Simulation summary

Formula, Case, Theory, Remark, F 1s XPS chemical shift from F in the 1.32 Å F–C bond of gas-phase hexafluoroacetylacetone (Hhfac) [eV]
hydroxylated monoclinic HfO2 (001) facet with 7.6 μ-OH groups per nm², "F atom (bonded to C, and to Hf of the surface) of intact adsorbed hexafluoroacetylacetone (enol), surface coverage 0.95 nm⁻²", HSE06 ΔSCF on r2SCAN+rVV10 geometries, "not checked against measurements; at best metastable, as a reacted form is lower", -0.86